crystal, case, functional, remark, result
α-cristobalite SiO2(101) with 4.9 single silanols per nm², "reaction O-H* + AsCl3 → O-AsCl2* + HCl (first ligand exchange), 1.63 nm² cell", transition-state theory on r2SCAN+rVV10, this method missed its lab check on barriers, common logarithm of the reaction rate in s⁻¹ per open site under 1 Torr of reactant gas at 100 °C -4.8; common logarithm of the reaction rate in s⁻¹ per open site under 1 Torr of reactant gas at 200 °C -3.7; common logarithm of the reaction rate in s⁻¹ per open site under 1 Torr of reactant gas at 300 °C -3.0; common logarithm of the reaction rate in s⁻¹ per open site under 1 Torr of reactant gas at 400 °C -2.5; log10(kf/s⁻¹) at 100 °C starting from the adsorbed pre-reaction complex -0.2; log10(kf/s⁻¹) at 200 °C starting from the adsorbed pre-reaction complex 2.3
Si(110) with a single hydrogen atom chemisorbed on each first-layer silicon atom, "etch step H2O2(g) → H2O (near the surface, with no covalent bond to it) + O (on the site's own Si and its neighbour Si), with the surface's Si-Si parted (the first reaction of H2O2 near the Si-Si back bond of (*Si)(*SiH)SiF2; once the site has reacted with 1 HF), A_cell = 1.25 nm²", transition-state theory on rev-vdW-DF2//r2SCAN+rVV10, r2SCAN+rVV10 missed its lab check on barriers; another bond may react more easily, log10 of the elementary-step rate per free surface site in s⁻¹ from the gas at p = 1 Torr and T = 25 °C 2.9; log10 of the elementary-step rate per free surface site in s⁻¹ from the gas at p = 1 Torr and T = 250 °C 2.4; log10 of the elementary-step rate per free surface site in s⁻¹ from the gas at p = 1 Torr and T = 600 °C 2.3; log₁₀[k(25 °C)/s⁻¹] for reaction from the adsorbed complex 8.5; log₁₀[k(250 °C)/s⁻¹] for reaction from the adsorbed complex 9.8; log₁₀[k(600 °C)/s⁻¹] for reaction from the adsorbed complex 10.4